DFT results

PBEsol ΔSCF on r2SCAN+rVV10 geometries run on bare (-111) surface of monoclinic HfO2, surface O atom (bonded to 2 Hf, and to Zr of the adsorbate; level with the adsorbate-free surface's top heavy atom) beside the adsorbed product of the step Zr(NMe2)4 → Zr(NMe2)3* + NMe2*, coverage 0.76 per nm² (remark: its lab check passed, but had no case like this; the product may have lower forms) finished: core-level O 1s binding energy (from the vacuum level of the adsorbate-free surface, calibrated to one measured line) = 535.50 eV, core-level O 1s binding-energy shift (relative to the substrate's own line) = -0.15 eV
PBEsol ΔSCF on r2SCAN+rVV10 geometries run on bare α-quartz SiO2(0001) surface closed by Si–O–Si bridges, surface O atom (bonded to 2 Si, and to Al of the adsorbate; 0.2 Å above the adsorbate-free surface's top heavy atom) beside intact adsorbed AlCl3, coverage 0.70 per nm² (remark: its lab check passed, but had no case like this) finished: core-level O 1s binding energy (from the vacuum level of the adsorbate-free surface, calibrated to one measured line) = 539.46 eV, core-level O 1s binding-energy shift (relative to the substrate's own line) = 1.18 eV
HSE06 ΔSCF on r2SCAN+rVV10 geometries run on hydroxylated hexagonal La2O3(0001), with 10.0 OH per nm², surface O atom (bonded to H and 2 La, and to Ta of the adsorbate; donating an H bond to O; level with the adsorbate-free surface's top heavy atom) beside the adsorbed product of the step O-H* + Ta(NtBu)(NEt2)3 → O-Ta(NtBu)(NEt2)2* + HNEt2, coverage 0.83 per nm² (remark: its lab check passed, but had no case like this; one of several forms of this termination; the surface is metastable, as it has a lower form; the product may have lower forms; a little less sure, as it converged slowly) finished: core-level O 1s binding energy (from the vacuum level of the adsorbate-free surface, calibrated to one measured line) = 534.53 eV
r2SCAN ΔSCF on r2SCAN+rVV10 geometries run on bare (-111) surface of monoclinic ZrO2, surface O atom (bonded to 2 Zr, and to Si of the adsorbate; 0.1 Å above the adsorbate-free surface's top heavy atom) beside reacted SiMe3F (split into C3H9Si (on O) and F (on Zr)), coverage 0.75 per nm² (remark: its lab check passed, but had no case like this; other products may be lower) finished: core-level O 1s binding energy (from the vacuum level of the adsorbate-free surface, calibrated to one measured line) = 536.03 eV, core-level O 1s binding-energy shift (relative to the substrate's own line) = 0.88 eV, initial-state part of the O 1s shift (relative to the substrate's own line) = 0.16 eV, final-state (screening) part of the O 1s shift (relative to the substrate's own line) = 0.72 eV